Within M08-SO, trigonal As3B4Ga2Sb3 [P3m1, No. 156] (-1% biaxial strain in the (0001) plane) is found to have a theoretical minimum direct energy gap of 3.288 eV.

Within r²SCAN, monoclinic Ag2Se4SiZn [Pc, No. 7] is found to have a mean clamped-ion dielectric constant of 6.884 and a static refractive index n(0) averaged over directions of 2.624.